reaction Cr(CO)₂(g) + e⁻ → Cr(CO)(g) + CO⁺(g) + 2e⁻
functional: CCSD(T)//ωB97X-D3(BJ)
remark: not checked against measurements
Eth (thermochemical, 0 K): 14.57 eV

gas-phase dissociative ionization e⁻ + i-C3F7OCH3 → (CF3)2CFOCH2 + H⁺ + 2 e⁻, parent molecule: heptafluoroisopropyl methyl ether
functional: ωB97M-V//ωB97X-D3(BJ)
Eth (thermochemical, 0 K): 17.69 eV

dissociative electron ionisation of an isolated PHF molecule giving neutral PH, F⁺ and 2 outgoing electrons
functional: PBE0-D3(BJ)//ωB97X-D3(BJ)
remark: not checked against measurements
Eth (thermochemical, 0 K): 22.04 eV

the gas-phase dissociative ionization e⁻ + InF2(OH) → InF2⁺ + OH + 2 e⁻
functional: PBE0-D3(BJ)//ωB97X-D3(BJ)
remark: not checked against measurements
Eth (thermochemical, 0 K): 12.28 eV

gas-phase DEA channel As(NH₂)₂ + e⁻ → As(NH₂)⁻ + NH₂
functional: B2GP-PLYP-D3(BJ)//ωB97X-D3(BJ)
remark: not checked against measurements
Eth (thermochemical, 0 K): 2.14 eV

Fe(CO) + I⁻ channel of DEA to gaseous FeI(CO)
functional: PBE0-D3(BJ)//ωB97X-D3(BJ)
remark: not checked against measurements; a ground state's spin is unsure
Eth (thermochemical, 0 K): 0.72 eV

CrOCl₂ + Cl⁻ channel of DEA to gaseous CrOCl₃
functional: r2SCAN-D4//ωB97X-D3(BJ)
remark: not checked against measurements
Eth (thermochemical, 0 K): -0.84 eV

gas-phase DEA channel HfF₂(NH₂) + e⁻ → HfF₂⁻ + NH₂
functional: CCSD(T)//ωB97X-D3(BJ)
remark: not checked against measurements
Eth (thermochemical, 0 K): 3.47 eV